Calculated properties

low-density amorphous structure of InGaZnO<sub>4</sub> at 5.24 grams per cubic centimetre, O atom (bonded to 1 In, 1 Ga and 2 Zn; 3.78 Å from the defect) at interstitial H (charge -1; as a hydroxyl; nearest metals Ga at 2.3 Å, Zn at 2.6 Å, Ga at 2.7 Å, Ga at 3.0 Å and In at 3.6 Å); r²SCAN (remark: not checked against measurements; a learned potential made the glass; metals trap two of the electrons, and in HSE06 such forms are almost never as stable as charge +1; without the cell's charged background, about 0.2 eV higher per unit of positive charge; with the core hole its sign may differ); initial-state O 1s core-level shift (CLS) from the mean O binding energy in the defect-free film: -0.13 eV; defect-induced initial-state shift in the O 1s binding energy of the same atom: -0.10 eV